- Fe2O3 (space group Imma): r²SCAN+U max. atomic moment 3.97 μ_B, saturation magnetic polarisation J_s 0.53 T, energetic preference for ferromagnetism over the lowest-lying alternative ordering -279 meV per magnetic atom [measured: Fe2O3 (cubic spinel, Fd-3m): saturation magnetisation 0.503 T (approximate, acicular particles); Fe2O3 (α, R-3c): ordered moment 4.9 μB (for Fe)]